Mo3 N1 Zn2 (P4_132) / r2SCAN meta-GGA / mass per unit volume: 9.26 g/cm3 / energy relative to competing phases: 33 meV per atom / cohesive energy: 4.31 eV per atom / density of states at the Fermi level: 0.54 per eV per atom
Ba3CaMg2Sn3 (P4/nmm) / r2SCAN meta-GGA / mass per unit volume: 4.51 g/cm3 / energy relative to competing phases: 18 meV per atom / cohesive energy: 3.10 eV per atom / density of states at the Fermi level: 0.07 per eV per atom
Al1 C3 Ru9 Zr2 (Pmmm) / r2SCAN meta-GGA / mass per unit volume: 9.66 g/cm3 / energy relative to competing phases: 81 meV per atom / cohesive energy: 6.58 eV per atom / density of states at the Fermi level: 0.34 per eV per atom
B4 Mo1 Y1 (Pbam) / r²SCAN+rVV10 / mass per unit volume: 5.99 g/cm3 / energy relative to competing phases: -42 meV per atom / cohesive energy: 6.61 eV per atom
Nowotny–Juza lithium zinc nitride / r2SCAN meta-GGA / mass per unit volume: 4.98 g/cm3 / energy relative to competing phases: -96 meV per atom / cohesive energy: 3.00 eV per atom [experiment: density = 4.61 g/cm³ (antifluorite type)]
KY2Th6Al14Te2 (P-6m2) / r2SCAN meta-GGA / mass per unit volume: 5.89 g/cm3 / cohesive energy: 4.64 eV per atom / density of states at the Fermi level: 0.37 per eV per atom
K8HC13O(OH)7 (P-1) / r²SCAN+rVV10 / mass per unit volume: 2.19 g/cm3 / energy relative to competing phases: 51 meV per atom / cohesive energy: 4.94 eV per atom
Bi2 Ru8 Sc1 Zr5 (P4/mmm) / r²SCAN+rVV10 / mass per unit volume: 10.49 g/cm3 / energy relative to competing phases: 71 meV per atom / cohesive energy: 6.28 eV per atom / density of states at the Fermi level: 0.36 per eV per atom
Ag1 As1 O1 Th1 (R-3m) / r2SCAN meta-GGA / mass per unit volume: 9.08 g/cm3 / energy relative to competing phases: 121 meV per atom / cohesive energy: 5.56 eV per atom
ScInS2 (C2/c) / r2SCAN meta-GGA / mass per unit volume: 3.99 g/cm3 / energy relative to competing phases: 35 meV per atom / cohesive energy: 4.60 eV per atom
As6 Ge4 O25 Sn1 (R-3) / r²SCAN+rVV10 / mass per unit volume: 4.01 g/cm3 / energy relative to competing phases: 29 meV per atom / cohesive energy: 4.55 eV per atom
Ge4 Hf2 Sc1 Se12 V1 (Pm) / r²SCAN+rVV10 / mass per unit volume: 5.61 g/cm3 / energy relative to competing phases: 58 meV per atom / cohesive energy: 4.46 eV per atom / density of states at the Fermi level: 0.17 per eV per atom
Ga3 Si5 Te8 Zr8 (P-4m2) / DFT (PBEsol) / mass per unit volume: 7.07 g/cm3 / energy relative to competing phases: 8 meV per atom / density of states at the Fermi level: 0.28 per eV per atom
Al1 K2 La2 Nb2 O10 (I4/mmm) / r2SCAN meta-GGA / mass per unit volume: 5.31 g/cm3 / energy relative to competing phases: 20 meV per atom / cohesive energy: 6.32 eV per atom / density of states at the Fermi level: 0.07 per eV per atom
dhcp La (P63/mmc) / r2SCAN meta-GGA / mass per unit volume: 6.19 g/cm3 / energy relative to competing phases: 0 meV per atom / cohesive energy: 3.93 eV per atom / density of states at the Fermi level: 1.63 per eV per atom [experiment: density = 6.166 g/cm³ (hexagonal), cohesive energy = 103 kcal/mol]
In1 Pb1 Ti2 (P4/mmm) / r2SCAN meta-GGA / mass per unit volume: 8.55 g/cm3 / energy relative to competing phases: 88 meV per atom / cohesive energy: 3.74 eV per atom / density of states at the Fermi level: 0.46 per eV per atom